{"compound": "formation of SiH3SiH2* and H* from Si2H6* on the Ni/Si-terminated NiSi(111) slab with CH2CHCH2 preadsorbed at a surface density of 1.7 nm⁻²", "system": "in-plane cell area 1.16 nm²", "method": "r²SCAN+rVV10//rev-vdW-DF2", "remark": "the same calculation in rev-vdW-DF2 missed its lab check on clean surfaces' barriers; an adsorbed state may be short-lived; it may split as it lands; the top lies below the separated reactants or products", "transition-state energy relative to the adsorbed reactant [eV]": -0.06}
{"compound": "GaN", "system": "complex formed by Ge at the Ga position and a native N interstitial, overall spin moment 2 μB when the defect charge is +2, 1 μB when it is +1", "method": "r2SCAN meta-GGA", "remark": "the pair isn't bound at some charges; such values missed their lab check", "reorganisation energy λ for q = +2, starting at the q = +1 equilibrium geometry [eV]": 0.72, "Huang–Rhys factor S for relaxation in charge state +2 from the geometry of charge state +1": 17, "accepting-mode phonon energy ħΩ for charge state +2, along the +2/+1 configuration coordinate [meV]": 38, "reorganisation energy λ for q = +1, starting at the q = +2 equilibrium geometry [eV]": 0.77, "Huang–Rhys factor S for relaxation in charge state +1 from the geometry of charge state +2": 17, "accepting-mode phonon energy ħΩ for charge state +1, along the +2/+1 configuration coordinate [meV]": 41}
{"compound": "antipolar orthorhombic (Pbca) Hf0.5Zr0.5O2 with Ti on 12.5% of the cation sites", "system": "clamped to the polar phase's (001) plane at 0% biaxial strain, in its own lowest orientation, one quasi-random Hf14Zr14Ti4O64 cell", "method": "r²SCAN+rVV10", "effective coordination number of oxygen": 3.4, "average bond length lav of O [angstrom]": 2.119}
{"compound": "bare Si0.25Ge0.75(001)-2×1", "system": "band of the antisymmetric As-H stretch of AsH2 bonded to Si (one mode per cell) at the reacting site after the step AsH3(g) → AsH2* + H* (at the two atoms of one dimer (bare Si and bare Si)), in-plane cell area of 2.5 nm²", "method": "rev-vdW-DF2", "remark": "the product may have lower forms", "harmonic wavenumber [cm-1]": 2056}
{"compound": "Ru", "space_group": "P6_3/mmc, no. 194", "system": "randomly distributed substitutional W on Ru sites, defect-to-lattice-site ratio 3.1:100", "method": "GGA-PBEsol", "DOS at EF [states/(eV atom)]": 0.83}
{"compound": "amorphous multicomponent oxide with In, Ga and Zn cations in a mole ratio of 3:2:1", "system": "In atom (bonded to 6 O at 2.10 to 2.43 Å), sample 7, generated by quenching, no defect introduced", "method": "r²SCAN with semicore states", "remark": "such values missed their lab check, which had only other elements; a learned potential made the glass", "C_Q (e²qQ/h) of ¹¹⁵In [MHz]": 325}
{"compound": "BN", "space_group": "F-43m, no. 216", "system": "Mn at the B position, charge -1, spin 5/2, about Td symmetry, nucleus: N with 4 B at 1.54 to 1.57 Å, 3.99 Å from the atom with the most spin, mean of 12 alike", "method": "r²SCAN on HSE06 geometries", "remark": "in a test radical the isotropic part was over 25% off the all-electron value", "isotropic hyperfine parameter A_iso of ¹⁴N [MHz]": 1.10, "dipolar hyperfine coupling T of ¹⁴N (A∥ = A_iso + 2T) [MHz]": 0.17}
{"compound": "RhSi", "space_group": "Pnma, no. 62", "system": "V_Si–C complex, vacancy creation plus C insertion beside 5 Rh, CH4 dissociating to supply C and give off H2, removed Si at the pure element's chemical potential", "method": "PBEsol on rescaled r²SCAN geometries", "remark": "not checked against measurements", "solution energy without ZPE correction [eV]": 5.58, "solution energy including r2SCAN zero-point energy [eV]": 4.99}
{"compound": "Cu substituting for Sc at the coincidence interface of Al3Sc(111) with N-terminated WC-type TaN(0001)", "system": "one solute atom per 0.87 nm², with TaN strained -1.6% and -1.6% to fit a 1:4 surface-cell match at 0° rotation", "method": "r2SCAN meta-GGA", "remark": "this method missed its lab check; an idealized interface, with no sites tried inside the TaN; the conductor would break within itself first; the fracture surfaces are metastable", "ΔW_sep per solute atom (Rice-Wang), solute on the Al3Sc fracture surface, negative for embrittlement [eV]": 0.00, "change in work of separation per unit area, solute on the Al3Sc fracture surface [J m-2]": 0.00}
{"compound": "Al(N(CH3)2)I2 adsorbed on Al/Cu-terminated η2-CuAl(001) (axes b < c < a)", "method": "RPBE//rev-vdW-DF2", "remark": "the same calculation in rev-vdW-DF2 missed its lab check on binding energies", "ΔG_ads (harmonic approximation, 200 °C, 10 Pa) [eV]": 0.02, "ΔG_ads (harmonic approximation, 300 °C, 10 Pa) [eV]": 0.32, "ΔG_ads (harmonic approximation, 400 °C, 10 Pa) [eV]": 0.62}
{"compound": "aqueous conversion of [Ru(C2O4)2(H2O)2]²⁻ (octahedral, singlet, ligand bound by 4 carboxyl O) to [Ru(C2O4)2(H2O)3]²⁻ (octahedral, singlet, ligand bound by 3 carboxyl O)", "system": "balanced by liquid water; ligand, in any protonation state: oxalate", "method": "ωB97M-V/SMD//B3LYP-D4 with no outer waters", "remark": "not checked against measurements", "standard Gibbs free energy change at 25 °C [kJ/mol]": 28.7}
{"compound": "amorphous In-Ga oxide (In:Ga = 2:1)", "system": "O atom (bonded to 2 In and 2 Ga; 2.54 Å from the defect) at interstitial H (charge +1; as a hydroxyl; nearest metals In at 2.5 Å, In at 2.7 Å, Ga at 2.7 Å, In at 2.7 Å and In at 2.9 Å)", "method": "r2SCAN meta-GGA", "remark": "such values missed their lab check; a learned potential made the glass", "¹⁷O C_Q [MHz]": -2.36, "asymmetry parameter η of the electric field gradient tensor": 0.47}
{"compound": "elementary step TaI5* → TaI4* + I* on the Si-terminated (10-12) surface of TaSi2 at a preadsorbed Si coverage of 11.8 nm⁻²", "system": "in-plane cell area 1.53 nm²", "method": "rev-vdW-DF2", "remark": "this method missed its lab check on clean surfaces' barriers; the saddle has no imaginary mode on a rigid slab", "ETS − E(gas-phase reactant) [eV]": -2.11}
{"compound": "MoO2Br2 on the (321) surface of molybdenum precovered with 10.8 oxygen atoms per nm²", "system": "in-plane cell area 1.11 nm²", "method": "rev-vdW-DF2", "remark": "the layer rearranges into a higher form than its reference, and a lower one may exist", "minimum Mo(ads)-Mo(surf) bond distance [angstrom]": 2.50, "d_min(Br–Mo), adsorbate Br to surface Mo [angstrom]": 2.67, "d_min(O–Mo), adsorbate O to surface Mo [angstrom]": 2.01, "maximum Mo–Br bond distance in the adsorbate [angstrom]": 2.75, "maximum Mo–O bond distance in the adsorbate [angstrom]": 2.26}
{"compound": "bilayer of boron phosphide on WSSe (Se-W-S from the bottom) sliding from AbA Bc to AbA Ca stacking", "system": "stacking sequence read from the bottom up, capital letters denote anions, lattice-matched by strain", "method": "rev-vdW-DF2", "remark": "not checked against measurements; only one of the two stackings is stable, so it can't switch", "change in the electrostatic potential step (top vacuum minus bottom vacuum) [mV]": -8.3, "2D ferroelectric polarization (half the magnitude of the out-of-plane dipole change per area on switching) [pC/m]": 0.037}
{"compound": "β-Ga2O3", "system": "complex formed by Li at the Ga position and S at the O position, lowest-energy configuration for each charge state", "method": "r2SCAN meta-GGA", "remark": "not checked against measurements", "relaxation volume at charge -2, Fermi level at the top of the valence band [Å3]": 11.1, "ΔV_rel (q = -2, EF = EC) [Å3]": -3.3, "dΔE_f/dε for (001) in-plane biaxial strain (positive in tension), q = -2, εF = 0 at the VBM [meV/%]": -128, "first derivative of the defect formation energy with respect to tensile strain, [100] uniaxial stress, q = -2, Fermi level pinned at the top of the valence band [meV/%]": -9}
{"compound": "pristine rhodium (111) substrate", "system": "surface Rh atom (bonded to 9 Rh, and to O of the adsorbate; 0.1 Å above the adsorbate-free surface's top heavy atom; one of 2 alike) beside reacted Cr(CO)6 (split into C4CrO4 (on Rh) and 2 × CO (on Rh)), θ = 1.01 nm⁻²", "method": "PBEsol ΔSCF on r²SCAN+rVV10 geometries", "remark": "its lab check passed, but had no case like this; other products may be lower", "Rh 3d5/2 binding energy (referenced to the Fermi level, calibrated to one measured line) [eV]": 306.92, "Rh 3d5/2 binding energy shift relative to the substrate peak [eV]": -0.30}
{"compound": "amorphous multicomponent oxide with In, Ga and Zn cations in a mole ratio of 1:3:6", "system": "O atom (bonded to 4 Zn; to 3 Zn without the defect; 2.59 Å from the defect) at interstitial H (charge -1; as H on metal; nearest metals Zn at 1.7 Å, Zn at 1.9 Å, Zn at 2.0 Å, Zn at 3.1 Å and Zn at 3.4 Å)", "method": "HSE06 on r²SCAN geometries", "remark": "such values missed their lab check; a learned potential made the glass; usually not the lowest form at this charge; includes a lasting rearrangement of the glass; the sign means little, as η is near 1", "¹⁷O C_Q [MHz]": -2.99}
{"compound": "ruthenocene on a clean palladium (111) surface", "system": "associative (non-dissociative) adsorption at 0.95 nm⁻²", "method": "rev-vdW-DF2", "remark": "partly dissociated, with a bond stretched by over 18%", "d_min(Ru_ads-Pd_surf) [angstrom]": 2.48}
{"compound": "the second transition state in the aqueous cleavage of the Si-Si bond of SiH2(SiH3)-SiH3 (a cluster model of silicon) by HF2⁻", "system": "4 further explicit waters, etchant at 1 mol/L, associative path; at this point: Si-Si breaks and 2 H transfers", "method": "ωB97M-V/SMD//B3LYP-D4", "Si–Si(leaving group) Wiberg bond index": 0.09, "intrinsic atomic orbital (IAO) charge on the Si center [e]": 0.88, "IAO atomic charge on the departing Si atom [e]": -0.08}
{"compound": "diamond cubic Si", "space_group": "Fd-3m", "system": "Bi on Si's site next to Sb on Si's site, net spin 1 μB at charge +1 and 0 μB at charge 0", "method": "HSE06 hybrid DFT", "remark": "it has rearranged away from the named sites; the pair isn't bound at some charges; one vibration describes it poorly; such values missed their lab check", "Huang–Rhys factor S for relaxation in charge state +1 from the geometry of charge state 0": 52, "accepting-mode phonon energy ħΩ for charge state +1, along the +1/0 configuration coordinate [meV]": 8, "accepting-mode phonon energy ħΩ for charge state 0, along the +1/0 configuration coordinate [meV]": 9, "emission FWHM at 0 K for hole capture in charge state 0 [eV]": 0.10}
{"compound": "anatase (TiO2)", "system": "Ni at the Ti position, overall spin moment 1 μB when the defect charge is -1, 2 μB when it is -2", "method": "DD-r²SCAN", "remark": "from an extrapolated curve; such barriers missed their lab check, and real ones can be far lower", "Marcus barrier height for electron trapping at the defect with charge -1 [eV]": 0.26}
{"compound": "cubic Sc2O3", "space_group": "Ia-3", "system": "F on O's site next to F on O's site, in its lowest form at each charge", "method": "r2SCAN meta-GGA", "remark": "one charge would lose its carrier to a band; not checked against measurements", "charge-state transition level (0/-) referenced to the VBM [eV]": 4.49, "pressure dependence of the (0/-1) level above EV, d(ET − EV)/dP [meV/GPa]": 15, "pressure coefficient of the depth of the (0/-1) charge transition level below the conduction band edge [meV/GPa]": -6}
{"compound": "non-crystalline InGaZnO4 formed by cooling at 270 kelvin per picosecond", "system": "O atom (bonded to 2 Ga and 1 Zn; 3.34 Å from the defect) at interstitial H (charge +1; as a hydroxyl; nearest metals Zn at 2.3 Å, Zn at 2.5 Å, Ga at 2.7 Å, Ga at 3.0 Å and In at 3.0 Å)", "method": "r2SCAN meta-GGA", "remark": "such values missed their lab check; a learned potential made the glass", "¹⁷O C_Q [MHz]": 4.94, "asymmetry parameter η of the electric field gradient tensor": 0.34}
{"compound": "the aqueous cleavage of the Si-O bond of Si(OH)F2-OSiH3 (a cluster model of SiO2) by H3PO4", "system": "6 further explicit waters, etchant at 1 mol/L, associative path", "method": "ωB97M-V/C-PCM//B3LYP-D4", "remark": "this method missed its lab check; in ωB97M-V/SMD it lies below a neighboring minimum, so is no barrier from that side", "Gibbs free energy change from the isolated reactants to the second transition state (hydrogen transfer) at 25 °C [kJ/mol]": 68.1, "TS3 free energy vs. free reactants (Si-O bond rupture, 25 °C) [kJ/mol]": 70.7}
{"compound": "AlN", "system": "complex formed by C at the N position and Ge at the Al position, charge +1, spin 1/2, about Cs symmetry, nucleus: Al with 4 N at 1.88 to 1.93 Å, 4.81 Å from the atom with the most spin", "method": "PBEsol on HSE06 geometries", "remark": "the isotropic part lacks core polarization", "²⁷Al Fermi contact coupling A_iso [MHz]": 2.50, "²⁷Al anisotropic hyperfine constant b (A∥ = a + 2b) [MHz]": 1.55}
{"compound": "SiCl4 on Si-terminated tetragonal WSi2(112) with 12.1 preadsorbed O atoms per nm²", "system": "in-plane cell area 1.24 nm²", "method": "rev-vdW-DF2", "remark": "the surface itself rearranges; may include a further rebuilding of the surface", "maximum Cl–Si bond distance in the adsorbate [angstrom]": 2.05}
{"compound": "α-cristobalite SiO2(101) slab bearing 4.9 single silanols (≡Si-OH) per square nanometer of surface", "system": "band of the O-H stretch of weakly hydrogen-bonded OH bonded to Si (the lower in wavenumber of 2 such; one mode per cell) at the reacting site before the step O-H* + Hf(OEt)4 → O-Hf(OEt)3* + EtOH, in-plane cell area of 1.6 nm²", "method": "r²SCAN+rVV10", "remark": "such values missed their lab check in r2SCAN+rVV10", "harmonic wavenumber [cm-1]": 3697, "harmonic frequency with H replaced by D [cm-1]": 2693}
{"compound": "amorphous multicomponent oxide with In, Ga and Zn cations in a mole ratio of 1:1:2", "system": "In atom (bonded to 5 O; to 6 O without the defect; 2.31 Å from the defect) at an O vacancy (charge +2; the missing O was bonded to 2 In and 2 Zn; nearest metals Zn at 2.3 Å, In at 2.3 Å, In at 2.4 Å, Zn at 2.9 Å and Zn at 3.2 Å)", "method": "LAK on r²SCAN geometries", "remark": "such values missed their lab check, which had only other elements; a learned potential made the glass; includes a lasting rearrangement of the glass", "C_Q (e²qQ/h) of ¹¹⁵In [MHz]": -294}
{"compound": "zircon-type ZrSiO4", "system": "Ce at the Si position", "method": "DD-RSH-CAM", "remark": "this charge state isn't settled", "shortest Ce–O separation, defect charge -4 [angstrom]": 2.13, "off-center displacement of Ce (charge state -4) [angstrom]": 1.02}
{"compound": "Ta2AlC", "space_group": "P6_3/mmc, no. 194", "system": "V_Ta–B complex, B with 2 Al and 4 Ta neighbors, one Al having left its site to become an antisite on the Ta sublattice", "method": "RPBE on rescaled r²SCAN geometries", "remark": "not checked against measurements; the lowest interstitial has a host atom off its site, which may take a high barrier to reach; in the undisturbed crystal it would dissolve less, bind to vacancies more strongly and perhaps move faster; a site further from the vacancy may bind it more", "ZPE-uncorrected E_bind(B_i–vacancy) with attraction taken as positive [eV]": -0.08, "energy released when the vacancy captures an interstitial B atom (positive if exothermic, with r²SCAN zero-point correction) [eV]": 0.00}
{"compound": "amorphous oxide of Ga and Zn in the atomic ratio 1:1", "system": "Zn atom (with a share of the trapped electrons; neighbours O at 1.85 and 2.19 Å; nearest metal Ga at 2.41 Å; 3.82 Å from the defect) at interstitial H (charge -1; as a hydroxyl; nearest metals Zn at 2.4 Å, Ga at 2.5 Å, Ga at 2.6 Å, Zn at 2.7 Å and Ga at 3.0 Å)", "method": "LAK ΔSCF on r²SCAN geometries", "remark": "not checked against measurements; a learned potential made the glass; metals trap two of the electrons; includes a lasting rearrangement of the glass; without the cell's charged background, about 0.2 eV higher per unit of positive charge", "ΔEB(Zn 2p) with respect to the pristine-film Zn average [eV]": 0.18}